First-principles data

Formula; Space group; Case; Functional; Computed smallest valence-to-conduction band gap at the same k-point [eV]
Pb3CdSSe3; Imm2; sheet, 1 layer; HLE17; 2.030